Relaxed structures from a DFT study of Si on As's site at the As core of the 90° Shockley partial in AlAs (F-43m)

They can include metastable forms and reference structures, such as a clean host or a free molecule. Learned potentials proposed many of the starting structures, and made any amorphous part.

The defect in the dipole's cell (Al288As287Si, charge -3), relaxed in r2SCAN:
576
Lattice="19.6482 -19.728 0.0167 22.0094 19.728 -0.0284 0 0 16.0645" pbc="T T T"
As 10.99 -10.264 0.012
As 17.979 -10.272 0.005
Al 20.304 -9.448 0.007
As 20.35 -6.986 0.01
As 27.232 -6.999 0.008
Al 22.674 -6.151 0.01
Al 29.547 -6.207 0.032
Al 8.61 -6.126 0.012
Al 15.722 -6.15 0.001
As 29.597 -3.765 0.022
As 8.518 -3.668 0.015
As 15.858 -3.693 0
As 22.815 -3.692 0.014
Al 3.81 -2.862 0.004
Al 18.224 -2.871 0.011
Al 25.152 -2.847 0.006
As 18.594 -0.429 0.008
Al 1.09 0.415 0.012
Al 7.931 0.404 0.037
Al 20.926 0.414 0.012
As 21.204 2.871 0.005
As 28.244 2.866 -0.009
Al 23.544 3.7 0.007
Al 16.689 3.753 0.002
As 30.65 6.129 0.008
As 16.755 6.194 0.005
As 23.641 6.167 0.003
Al 19.052 7.001 0
Al 25.974 6.982 0.009
Al 32.986 6.967 -0.011
As 12.15 9.424 -0.005
As 19.066 9.453 -0.001
As 26 9.452 -0.003
Al 14.462 10.197 0.004
Al 21.366 10.284 -0.008
Al 28.328 10.278 0.003
As 14.443 12.628 0.021
As 21.321 12.744 -0.017
As 28.299 12.746 -0.013
Al 23.627 13.571 -0.019
As 3.433 -0.414 0.069
Al 30.626 3.639 0.051
Al 31.915 -3.032 0.153
Al 13.974 0.614 0.256
As 32.481 -0.623 0.529
Al 11.65 0.606 1.361
As 34.779 -0.633 1.663
Al 12.193 -6.063 1.95
As 12.26 -3.578 1.857
As 10.966 2.932 1.921
As 16.961 -16.854 2.005
Al 19.27 -16.022 2.013
As 19.168 -13.561 2.012
As 26.063 -13.521 1.991
Al 14.467 -12.774 2.012
Al 21.48 -12.734 2.013
As 14.476 -10.284 2.008
As 21.456 -10.274 2.012
As 28.334 -10.271 2.002
Al 16.812 -9.452 2.015
Al 30.646 -9.506 2.019
Al 9.828 -9.406 2.027
Al 23.765 -9.434 2.014
As 30.635 -7.08 2.035
As 16.863 -6.98 2.022
As 23.807 -6.98 2.016
As 9.842 -6.908 2.017
Al 19.205 -6.159 2.02
Al 26.121 -6.15 2.016
As 5.03 -3.668 2.02
As 19.348 -3.697 2.028
As 26.237 -3.697 2.02
Al 35.137 -3.056 1.97
Al 21.7 -2.856 2.021
Al 28.564 -2.887 2.041
Al 14.706 -2.819 1.988
As 22.066 -0.409 2.014
As 28.852 -0.432 2.024
Al 17.548 0.404 2.038
Al 24.456 0.406 1.981
Al 39.293 0.414 1.984
As 4.223 2.872 1.996
As 17.771 2.866 2.009
As 24.709 2.871 2.006
Al 34.16 3.562 1.995
Al 20.077 3.7 2.013
Al 27.084 3.663 2.022
Al 6.485 3.76 1.962
Al 13.233 3.794 1.971
As 27.144 6.147 2.014
As 34.145 6.074 1.986
As 13.295 6.228 2.005
As 20.181 6.162 2.008
Al 8.712 7.02 1.96
Al 15.605 6.986 2.012
Al 22.493 6.995 2.009
Al 29.491 6.952 2.035
As 15.611 9.426 2.022
As 29.515 9.446 2.01
As 22.522 9.461 2.002
Al 17.904 10.257 2.006
Al 24.84 10.29 2.002
As 17.861 12.708 2.002
As 24.808 12.757 1.993
Al 20.148 13.553 1.991
Al 27.13 13.594 1.997
As 20.03 16.009 1.976
Al 22.313 16.852 1.975
As 21.979 19.305 1.982
Al 32.946 -6.351 2.063
As 32.917 -3.954 2.142
Al 7.355 -2.79 2.055
As 15.27 -0.424 2.065
Al 4.64 0.425 2.052
As 31.745 2.795 2.078
As 7.022 -0.341 2.177
Al 31.145 0.376 2.295
As 11.793 -0.39 3.675
Al 11.201 -2.761 3.926
As 38.058 -0.419 3.917
Al 35.555 0.32 3.87
Al 9.863 3.788 3.95
As 20.438 -16.85 4.017
Al 22.738 -16.018 4.023
As 15.659 -13.596 4.014
As 22.633 -13.56 4.019
Al 17.985 -12.756 4.017
Al 24.931 -12.723 4.015
As 10.991 -10.285 4.027
As 17.977 -10.288 4.018
As 24.9 -10.27 4.019
Al 20.302 -9.456 4.02
Al 13.312 -9.41 4.008
Al 27.205 -9.449 4.013
As 20.355 -6.994 4.021
As 27.221 -7.006 4.025
As 13.338 -6.916 3.99
Al 29.529 -6.212 4.038
Al 15.699 -6.127 4.025
Al 22.678 -6.15 4.024
Al 8.683 -6.01 4.028
As 36.264 -3.761 4.027
As 15.805 -3.66 4.037
As 22.822 -3.694 4.026
As 8.714 -3.491 4.034
Al 3.788 -2.871 4.018
Al 18.193 -2.856 4.027
Al 25.157 -2.854 4.04
As 3.44 -0.418 4.013
As 25.511 -0.411 4.032
Al 1.114 0.42 3.994
Al 14.091 0.388 4.038
Al 20.926 0.414 4.03
As 35.402 2.8 3.982
As 14.324 2.861 3.964
As 21.214 2.872 4.016
As 7.562 3.015 3.996
Al 16.625 3.682 4.007
Al 23.553 3.699 4.012
Al 37.74 3.655 3.975
As 16.723 6.141 4.017
As 9.857 6.232 3.96
As 23.653 6.171 4.011
Al 32.984 6.94 4.007
Al 12.156 7.019 4.008
Al 19.027 6.97 4.013
Al 25.985 6.999 4.013
As 19.053 9.428 4.009
As 12.15 9.451 4.018
As 26.022 9.477 4.006
Al 14.465 10.213 4.038
Al 21.354 10.269 4.008
Al 28.355 10.316 4.011
As 21.312 12.73 3.998
As 28.36 12.808 3.999
Al 16.707 13.516 4.014
Al 23.615 13.561 3.996
As 23.495 16.019 3.984
Al 18.857 16.871 3.969
As 29.567 -3.782 4.063
Al 31.847 -2.957 4.12
As 32.312 -0.616 4.092
As 18.578 -0.414 4.083
Al 27.902 0.353 4.147
As 28.219 2.832 4.055
Al 30.618 3.59 4.116
As 30.648 6.093 4.06
As 14.442 12.641 4.067
Al 8.046 0.616 4.269
Al 10.366 0.604 5.38
Al 39.269 0.402 5.917
As 10.979 2.937 5.935
As 16.941 -16.862 6.012
Al 19.258 -16.032 6.02
As 19.161 -13.568 6.026
As 26.064 -13.518 6.036
Al 14.486 -12.752 6.02
Al 21.475 -12.74 6.027
As 14.483 -10.271 6.012
As 21.452 -10.278 6.029
As 28.342 -10.266 6.018
Al 16.818 -9.452 6.022
Al 30.65 -9.478 6.037
Al 9.827 -9.412 6.032
Al 23.761 -9.436 6.023
As 16.868 -6.987 6.019
As 23.802 -6.982 6.032
As 30.643 -7.045 6.049
As 9.84 -6.914 6.031
Al 19.206 -6.165 6.025
Al 26.118 -6.152 6.035
Al 12.188 -6.066 6.018
As 5.008 -3.7 6.015
As 19.344 -3.708 6.023
As 26.24 -3.706 6.05
As 12.249 -3.577 6.02
Al 21.689 -2.868 6.026
Al 35.121 -2.908 6.034
Al 7.32 -2.808 6.024
As 34.857 -0.461 6.04
As 22.03 -0.421 6.03
Al 24.362 0.421 6.016
As 4.215 2.879 6.02
As 17.746 2.859 6.02
As 24.683 2.88 6.028
Al 34.22 3.621 6.027
Al 13.268 3.724 5.981
Al 20.066 3.687 6.018
Al 27.048 3.695 6.037
Al 6.487 3.761 6.028
As 34.176 6.113 6.013
As 13.292 6.175 6
As 20.174 6.152 6.019
As 27.129 6.17 6.028
Al 8.717 7.019 5.979
Al 15.596 6.969 6.026
Al 22.49 6.984 6.016
Al 29.478 6.967 6.047
As 15.611 9.413 6.041
As 22.518 9.449 6.013
As 29.51 9.457 6.023
Al 17.906 10.242 6.017
Al 24.835 10.279 6.012
As 17.871 12.69 6.008
As 24.799 12.742 6.002
Al 20.15 13.558 6.002
Al 27.119 13.571 6
As 20.03 16.018 5.978
Al 22.315 16.86 5.988
As 21.994 19.318 5.968
Al 32.942 -6.263 6.086
As 32.904 -3.838 6.14
Al 14.665 -2.798 6.063
Al 28.544 -2.807 6.061
As 29.134 -0.452 6.085
As 6.749 -0.408 6.099
Al 4.476 0.416 6.056
Al 17.377 0.412 6.074
As 31.891 2.753 6.129
As 14.988 -0.352 6.186
Al 32.407 0.298 6.291
As 10.222 -0.405 7.679
Al 10.838 -2.786 7.933
Al 27.805 0.364 7.913
Al 35.999 0.401 7.945
Al 9.882 3.77 7.95
As 20.427 -16.854 8.03
Al 22.725 -16.022 8.038
As 15.675 -13.559 8.033
As 22.63 -13.56 8.035
Al 17.998 -12.737 8.035
Al 24.92 -12.694 8.03
As 10.983 -10.281 8.043
As 17.977 -10.272 8.036
As 24.898 -10.248 8.033
Al 13.316 -9.44 8.024
Al 20.301 -9.45 8.036
Al 27.21 -9.443 8.027
As 13.364 -6.962 8.004
As 20.343 -6.99 8.04
As 27.23 -6.998 8.042
Al 15.716 -6.155 8.03
Al 22.666 -6.156 8.039
Al 8.61 -6.126 8.042
As 36.284 -3.802 8.007
As 8.518 -3.668 8.044
As 15.851 -3.698 8.028
As 22.789 -3.7 8.043
Al 3.812 -2.861 8.033
Al 18.215 -2.876 8.035
Al 25.116 -2.856 8.035
As 18.575 -0.433 8.027
As 25.433 -0.41 8.033
As 38.301 -0.437 7.995
Al 1.1 0.416 8.033
Al 20.898 0.416 8.02
As 28.191 2.835 8.038
As 35.468 2.834 8.033
As 7.627 2.88 8.008
As 21.197 2.87 8.031
As 14.405 3.01 8.016
Al 23.534 3.703 8.034
Al 37.78 3.703 8.006
Al 16.692 3.75 8.031
As 30.639 6.083 8.05
As 9.854 6.212 7.981
As 16.757 6.192 8.034
As 23.637 6.169 8.03
Al 32.971 6.946 8.017
Al 12.161 6.987 8.007
Al 19.054 6.998 8.029
Al 25.968 6.99 8.035
As 12.155 9.423 8.013
As 19.068 9.45 8.027
As 25.998 9.458 8.025
Al 14.457 10.223 8.046
Al 21.368 10.281 8.021
Al 28.328 10.276 8.032
As 21.323 12.741 8.01
As 28.299 12.745 8.016
Al 16.718 13.487 8.016
Al 23.628 13.569 8.01
As 23.513 16.028 7.995
Al 18.882 16.827 8.002
Al 29.54 -6.201 8.057
As 29.588 -3.757 8.069
As 3.44 -0.414 8.096
Al 7.931 0.405 8.066
Al 30.594 3.574 8.089
As 14.43 12.663 8.078
Al 31.899 -3.03 8.217
Al 13.977 0.611 8.285
As 32.391 -0.619 8.683
Al 11.652 0.605 9.391
As 34.712 -0.616 9.759
As 12.259 -3.578 9.889
As 16.977 -16.844 10.032
Al 19.284 -16.016 10.041
As 19.172 -13.557 10.041
As 26.063 -13.524 10.021
Al 14.464 -12.772 10.041
Al 21.483 -12.735 10.043
As 14.471 -10.284 10.04
As 21.452 -10.276 10.043
As 28.337 -10.277 10.029
Al 16.808 -9.454 10.045
Al 30.655 -9.523 10.038
Al 23.761 -9.441 10.045
As 30.645 -7.1 10.044
As 23.792 -6.988 10.047
As 9.841 -6.909 10.047
Al 19.195 -6.164 10.049
Al 26.106 -6.167 10.047
Al 12.191 -6.065 9.98
As 5.032 -3.668 10.049
As 26.194 -3.715 10.048
Al 35.134 -3.037 10.016
Al 14.705 -2.821 10.019
As 28.756 -0.451 9.991
Al 24.31 0.43 10.027
Al 39.355 0.431 10
As 4.223 2.871 10.026
As 10.967 2.931 9.952
As 17.771 2.861 10.04
As 24.679 2.882 10.045
Al 34.167 3.571 10.029
Al 20.077 3.696 10.046
Al 27.055 3.686 10.049
Al 6.486 3.757 9.992
Al 13.235 3.793 10.002
As 34.137 6.078 10.022
As 13.295 6.228 10.034
As 20.181 6.158 10.039
As 27.13 6.163 10.043
Al 8.713 7.015 9.988
Al 15.606 6.983 10.041
Al 22.493 6.994 10.04
As 15.614 9.424 10.049
As 29.513 9.444 10.039
As 22.523 9.459 10.032
Al 17.909 10.248 10.037
Al 24.84 10.291 10.033
As 17.872 12.698 10.031
As 24.81 12.757 10.023
Al 20.158 13.544 10.022
Al 27.131 13.595 10.026
As 20.048 16 10.006
Al 22.329 16.847 10.006
As 22.019 19.303 10.016
Al 9.825 -9.406 10.055
As 16.854 -6.983 10.052
Al 32.934 -6.304 10.129
As 19.326 -3.703 10.058
Al 21.67 -2.864 10.05
Al 28.51 -2.909 10.071
Al 7.358 -2.79 10.085
As 15.27 -0.426 10.098
As 21.968 -0.411 10.05
Al 4.645 0.425 10.08
Al 17.548 0.4 10.07
As 31.744 2.759 10.145
Al 29.483 6.948 10.06
As 7.026 -0.341 10.207
As 32.887 -3.88 10.253
Al 31.02 0.371 10.454
As 11.795 -0.389 11.709
Al 35.738 0.403 11.85
As 38.134 -0.423 11.929
As 20.442 -16.851 12.049
As 15.672 -13.57 12.044
Al 17.998 -12.744 12.048
Al 24.927 -12.739 12.046
As 17.978 -10.28 12.049
As 24.885 -10.29 12.049
Al 27.19 -9.487 12.042
Al 13.313 -9.406 12.04
As 13.337 -6.913 12.022
Al 29.506 -6.33 12.05
As 36.286 -3.775 12.042
Al 11.203 -2.761 11.959
As 3.456 -0.42 12.047
As 25.381 -0.416 12.034
Al 1.137 0.424 12.03
Al 27.722 0.376 12.032
As 14.324 2.86 11.998
As 35.446 2.852 12.009
As 7.561 3.014 12.028
Al 16.627 3.677 12.04
Al 37.782 3.692 12.002
Al 9.863 3.785 11.981
As 16.725 6.134 12.045
As 9.856 6.229 11.992
As 23.648 6.177 12.049
Al 12.156 7.014 12.039
Al 19.03 6.964 12.046
Al 25.98 7.004 12.049
Al 32.98 6.955 12.036
As 12.15 9.446 12.048
As 19.057 9.42 12.04
As 26.02 9.481 12.041
Al 21.358 10.264 12.041
Al 28.354 10.321 12.039
As 21.319 12.724 12.03
As 28.36 12.811 12.029
Al 16.72 13.5 12.041
Al 23.622 13.557 12.03
As 23.505 16.015 12.017
Al 18.879 16.85 11.995
Al 22.74 -16.023 12.055
As 22.628 -13.567 12.051
As 10.988 -10.275 12.058
Al 20.301 -9.456 12.051
As 27.187 -7.056 12.052
As 20.345 -6.996 12.053
Al 22.664 -6.158 12.054
Al 15.698 -6.127 12.059
Al 8.684 -6.008 12.059
As 29.483 -3.93 12.052
As 15.801 -3.66 12.072
As 22.788 -3.703 12.055
As 8.714 -3.49 12.066
Al 3.796 -2.873 12.05
Al 18.188 -2.858 12.066
Al 25.114 -2.868 12.06
As 18.561 -0.415 12.129
Al 14.093 0.388 12.074
Al 20.901 0.417 12.092
As 28.201 2.844 12.063
As 21.207 2.872 12.057
Al 30.608 3.608 12.146
Al 23.542 3.707 12.056
As 30.643 6.105 12.091
Al 14.466 10.202 12.064
As 14.452 12.631 12.092
Al 31.688 -3.02 12.245
Al 8.045 0.615 12.302
As 31.145 -0.629 12.754
Al 10.366 0.603 13.413
Si 28.938 -0.608 13.85
As 34.861 -0.482 13.891
As 16.952 -16.855 14.043
As 14.491 -10.255 14.045
Al 28.479 -2.97 14.046
Al 35.124 -2.945 14.03
Al 39.299 0.415 13.955
As 10.977 2.936 13.969
Al 13.266 3.725 14.015
As 13.289 6.176 14.035
As 34.193 6.156 14.04
Al 8.715 7.011 14.013
Al 17.91 10.234 14.047
Al 24.836 10.278 14.049
As 17.88 12.682 14.037
As 24.8 12.741 14.039
Al 20.158 13.552 14.032
Al 27.12 13.571 14.035
As 20.043 16.014 14.009
Al 22.327 16.857 14.019
As 22.011 19.316 13.997
Al 19.268 -16.03 14.055
As 19.161 -13.568 14.059
As 26.061 -13.523 14.07
Al 14.505 -12.73 14.054
Al 21.475 -12.745 14.06
As 21.443 -10.286 14.061
As 28.338 -10.276 14.052
Al 23.751 -9.454 14.056
Al 30.65 -9.497 14.075
Al 9.827 -9.404 14.065
Al 16.825 -9.443 14.057
As 30.64 -7.067 14.084
As 16.871 -6.98 14.054
As 23.778 -7.005 14.062
As 9.841 -6.908 14.065
Al 32.943 -6.299 14.106
Al 19.209 -6.161 14.062
Al 26.091 -6.2 14.063
Al 12.19 -6.063 14.052
As 26.171 -3.765 14.066
As 5.009 -3.7 14.052
As 19.346 -3.705 14.062
As 12.25 -3.574 14.054
Al 21.692 -2.865 14.07
Al 7.322 -2.808 14.059
Al 14.666 -2.797 14.1
As 6.751 -0.409 14.135
As 22.039 -0.419 14.08
Al 4.478 0.415 14.096
Al 17.377 0.412 14.123
Al 24.375 0.422 14.077
As 4.214 2.877 14.055
As 17.745 2.86 14.058
As 24.687 2.882 14.064
Al 20.065 3.687 14.06
Al 27.053 3.693 14.062
Al 34.259 3.681 14.055
Al 6.486 3.757 14.062
As 20.174 6.152 14.057
As 27.131 6.17 14.06
Al 15.597 6.958 14.054
Al 22.489 6.985 14.056
Al 29.472 6.986 14.074
As 15.615 9.399 14.063
As 22.519 9.45 14.05
As 29.508 9.47 14.054
As 32.91 -3.868 14.156
As 14.988 -0.351 14.226
As 31.938 2.821 14.153
Al 32.612 0.414 14.356
As 10.222 -0.405 15.713
Al 28.052 0.388 15.94
Al 35.967 0.386 15.868
As 13.37 -6.954 16.038
As 36.287 -3.804 16.017
Al 10.838 -2.786 15.968
As 25.602 -0.41 16.015
As 38.279 -0.436 15.995
As 35.465 2.826 16.046
As 7.625 2.88 16.043
As 14.403 3.012 16.05
Al 37.781 3.696 16.039
Al 9.881 3.77 15.984
As 9.851 6.212 16.017
Al 12.158 6.988 16.045
Al 16.72 13.481 16.037
As 23.51 16.03 16.034
Al 18.883 16.828 16.02
As 20.425 -16.855 16.069
Al 22.723 -16.023 16.074
As 15.676 -13.563 16.066
As 22.629 -13.561 16.07
Al 17.999 -12.738 16.07
Al 24.919 -12.696 16.064
As 24.897 -10.25 16.066
Al 13.324 -9.431 16.059
Al 27.209 -9.444 16.061
